Computed values

DFT (r2SCAN) predicts that an In atom (bonded to 6 O; 3.75 Å from the defect) at interstitial H (charge +1; as a hydroxyl; nearest metals In at 2.8 Å, Zn at 2.8 Å, In at 2.9 Å, Ga at 3.4 Å and In at 3.7 Å) in amorphous InGaZnO_x (In/Ga/Zn molar ratio 10/1/1) (remark: such values missed their lab check, which had only other elements; a learned potential made the glass; includes a lasting rearrangement of the glass) has a ¹¹⁵In quadrupole coupling C_Q (eQV_zz/h) of -191 MHz and an electric field gradient asymmetry parameter of 0.62.
DFT (r2SCAN) gives a Ga atom (bonded to 4 O; 3.12 Å from the defect) at an O vacancy with one H 3.5 Å away (charge -1; as H on metal; the missing O was bonded to 1 Ga and 3 Zn; the metals nearest to the vacant site are Zn at 1.5 Å, Ga at 1.7 Å, Zn at 2.0 Å, In at 3.3 Å and Ga at 3.5 Å) in amorphous InGaZnO_x (In/Ga/Zn molar ratio 3/2/1) (remark: not checked against measurements; a learned potential made the glass; metals trap two of the electrons, and in HSE06 such forms are almost never as stable as charge +1; without the cell's charged background, about 0.2 eV higher per unit of positive charge; with the core hole its sign may differ) an initial-state Ga 1s core-level shift (CLS) from the mean Ga binding energy in the defect-free film of -0.49 eV and an initial-state chemical shift of the Ga 1s XPS binding energy from the same atom's defect-free value of -0.21 eV.
transition-state theory on PBEsol with r2SCAN+rVV10's prefactor predicts that a lone Ta adatom on 1.5% biaxially compressed Pt(111) (remark: not checked against measurements) has a hopping rate per path in the easiest direction at 25 °C of 3.2e+09 s⁻¹, a hopping rate per path in the easiest direction at 100 °C of 1.3e+10 s⁻¹, a hopping rate per path in the easiest direction at 250 °C of 6.2e+10 s⁻¹ and a hopping rate per path in the easiest direction at 400 °C of 1.5e+11 s⁻¹.
r2SCAN-D4/SMD//B3LYP-D4 predicts that Ge–Ge bond scission in GeH(GeH₃)₂-GeH₃ (Ge cluster model) by aqueous OH⁻ in the presence of N(CH₃)₄⁺ (microsolvated by 3 additional H2O, c(preassociated etchant) = 1 mol/L, direct path without an adduct) (remark: this method missed its lab check; no saddle was found, so a constrained structure stands in for it) has a G_rel of the first TS (Ge-O forming, Ge-Ge breaking) at 25 °C, referenced to the free reactants of 96.0 kJ/mol.
DD-PBE0 + transition-state theory with r2SCAN prefactors predicts that V_O in a-In-Ga-Zn-O (In:Ga:Zn = 1:1:4) (remark: a learned potential made the glass; not checked against measurements) has a sample-to-sample σ of the diffusion activation energy E_a(D), charge +2, temperature range 100–400 °C of 0.16 eV.
HSE06-D3(BJ) on r2SCAN+rVV10 geometries gives one S atom on free-standing monolayer 1H-WS2 with two S vacancies, one in each face and as close as they can be (remark: r2SCAN+rVV10 missed the one such barrier measured; bonds of the sheet break open; changing places with one of the sheet's atoms may be far easier; partly strain, at r2SCAN+rVV10's lattice constant) an E(TS) − E(sheet) − E(free atom) for passage through the sheet of -3.23 eV and an energy relative to an adatom on the pristine sheet, at the transition state for passing through of -1.30 eV.
HSE06 band edges on the r2SCAN+rVV10 line-up gives the short-circuited Cr(110)/Pca2_1-Hf₀.₅Zr₀.₅O₂(001)/Cr(110) heterostructure (monodomain ferroelectric 8 cation layers thick, bcc Cr strained to be commensurate with it, ordered cation sublattice, sharp interfaces, zero of polarization at cubic fluorite) (remark: this method missed its lab check; the electrode is strained by up to 5.4%) an electron barrier Φ_e at the interface with negative bound polarization charge of 2.08 eV, an electron Schottky barrier height with polarization pointing toward the interface of 2.38 eV, a Schottky barrier for holes Φ_Bp (P away from the contact) of 3.70 eV and a p-type SBH (polarization into the interface) of 3.40 eV.
r2SCAN on r2SCAN+rVV10 geometries gives an N atom (in C8H24N4O3Ta; bonded to 2 C and Ta; accepting an H bond from O; N-C 1.43 to 1.47 Å, N-Ta 2.17 Å; one of 3 alike) of the adsorbed product of the step O-Ta(NMe2)4* + O3 → O-Ta(NMe2)3(NMeCH2-OOOH)* (earlier: Ta(NMe2)5 binds at O-H and loses NMe2 as HNMe2) on α-cristobalite SiO2(101) with 4.9 single silanols per nm² (coverage 0.61 per nm²) (remark: the product may have lower forms) a ground-state partial charge on N from Bader analysis of -1.23 e, a final-state Bader charge of N, including the core-hole charge of -1.18 e, an adsorbate's uptake of Bader electrons in response to core ionisation (overstates the charge transfer) of 0.12 and a max–min spread in initial-state N 1s chemical shifts among like atoms of 0.22 eV.